{"compound": "Ca2MgZn4Al3", "space_group": "P-4m2", "method": "r2SCAN+D3(BJ)-ATM", "density of states within about 0.4 eV of the Fermi energy [states/eV per atom]": 0.402}
{"compound": "tetragonal ZrCo2Si2", "space_group": "No. 139", "system": "point defect Cd_Zr, 1 out of 5", "method": "DFT-HSE06", "density of states within about 0.4 eV of the Fermi energy [states/eV per atom]": 0.282}
{"compound": "cubic PdSe2", "method": "DFT-PBEsol", "density of states within about 0.4 eV of the Fermi energy [states/eV per atom]": 0.574}
{"compound": "orthorhombic ordered Ta0.5Nb1.5Ga", "space_group": "No. 38", "method": "DFT-r2SCAN", "density of states within about 0.4 eV of the Fermi energy [states/eV per atom]": 0.815, "energy relative to the composition-weighted average of Nb2Ga and Ta2Ga in their I4/mmm forms [meV per atom]": -0.100}
{"compound": "CuIn2Sn2", "space_group": "C2/c", "system": "neutral Sn interstitial, 30-atom cell", "method": "DFT-HSE06", "density of states within about 0.4 eV of the Fermi energy [states/eV per atom]": 0.365}
{"compound": "tetragonal Ti2CuSb3", "space_group": "No. 115", "system": "point defect Sn_Sb (5-fold site), 1 out of 12", "method": "DFT-HSE06", "density of states within about 0.4 eV of the Fermi energy [states/eV per atom]": 0.463}
{"compound": "Na5CuN2", "space_group": "I4/mmm", "method": "vdW-DF-cx", "density of states within about 0.4 eV of the Fermi energy [states/eV per atom]": 0.469}
{"compound": "tetragonal Al6MoZr", "space_group": "No. 123", "method": "BLYP", "density of states within about 0.4 eV of the Fermi energy [states/eV per atom]": 0.393}
{"compound": "cubic Al12W", "space_group": "No. 204", "system": "point defect Li_Al, 1 out of 48", "method": "r2SCAN+SOC", "density of states within about 0.4 eV of the Fermi energy [states/eV per atom]": 0.350}
{"compound": "trigonal Nb2C", "space_group": "No. 164", "method": "MS0", "density of states within about 0.4 eV of the Fermi energy [states/eV per atom]": 0.422}
{"compound": "hexagonal NbSe2", "space_group": "No. 194", "system": "point defect Lu_Nb (site 2 of 2), 1 out of 12", "method": "HSE06+D3(BJ)", "density of states within about 0.4 eV of the Fermi energy [states/eV per atom]": 0.488}
{"compound": "TaMoNiAl", "space_group": "F-43m", "system": "Re substituting for Mo, 25% Re", "method": "DFT-HSE06", "density of states within about 0.4 eV of the Fermi energy [states/eV per atom]": 0.254}
{"compound": "hexagonal V2ScB6", "space_group": "No. 191", "method": "HSEsol", "density of states within about 0.4 eV of the Fermi energy [states/eV per atom]": 0.250}
{"compound": "V7Ir", "space_group": "I4/mmm", "system": "neutral V-on-Ir antisite, 32-atom cell", "method": "HISS", "density of states within about 0.4 eV of the Fermi energy [states/eV per atom]": 0.875}
{"compound": "triclinic Pd4Pt2GeSi2", "space_group": "No. 1", "system": "point defect Pd_Pt (q = 0) (3-fold site), 27-atom supercell", "method": "DFT-r2SCAN", "density of states within about 0.4 eV of the Fermi energy [states/eV per atom]": 0.210}
{"compound": "orthorhombic Zr6HfSc", "space_group": "No. 38", "system": "point defect Sc_Zr (q = 0) (site 2 of 4), 32-atom supercell", "method": "DFT-HSE06", "density of states within about 0.4 eV of the Fermi energy [states/eV per atom]": 0.596}